DFT results

Formula & Symmetry & Theory & Remark & Result \\
\hline
NaAlHf2O6 & R3 & MACE-MPA-0+D3(BJ) (machine-learned potential) & - & c44 84.98 GPa; max. Γ phonon freq. (computed cell) 790.3 1/cm; VRH Poisson's ratio 0.265; longitudinal sound speed in the polycrystalline material 6.113 km/s; transverse acoustic velocity vT in polycrystalline form 3.457 km/s; Debye characteristic temperature from elastic data 507.4 K \\
ZnAg6Al & P-6m2 & MACE-MPA-0 (machine-learned potential) & - & c44 19.42 GPa; VRH Poisson's ratio 0.371; longitudinal sound speed in the polycrystalline material 3.575 km/s; transverse acoustic velocity vT in polycrystalline form 1.620 km/s; Debye characteristic temperature from elastic data 211.0 K \\
In5AlAs2Sb4 & P3m1 & MACE-MPA-0 (machine-learned potential) & - & c44 16.02 GPa; VRH Poisson's ratio 0.316; Vickers hardness HV from an empirical formula 2.824 GPa; longitudinal sound speed in the polycrystalline material 3.654 km/s; transverse acoustic velocity vT in polycrystalline form 1.895 km/s; Debye characteristic temperature from elastic data 197.1 K \\
ordered MnIn0.5Al0.5 & P4/mmm & r2SCAN & doubtful & c44 59.96 GPa; VRH Poisson's ratio 0.233; longitudinal sound speed in the polycrystalline material 4.700 km/s; transverse acoustic velocity vT in polycrystalline form 2.774 km/s; Debye characteristic temperature from elastic data 362.0 K \\